Calculated properties

| Formula | Symmetry | Theory | Result |
|---|---|---|---|
| MnInF$_{3}$ | Pm-3m, cubic | r²SCAN+U | CBM effective mass 0.46 m_e |
| Pr$_{2}$B$_{5}$ | C2/c, monoclinic | r2SCAN | product of resistivity and electron mean free path along the least favourable axis 52.1 ×10⁻¹⁶ Ω m²; transport spin polarization 7 % |
| CuAgIn$_{2}$ | Imm2, orthorhombic | r2SCAN | formation energy per atom 0.0 eV per atom |
| RbAgPbCl$_{6}$ | P312, trigonal | r²SCAN+rVV10 | electron effective mass in the ab plane 2.2 m_e; electron mass parallel to the c-axis 1.4 m_e |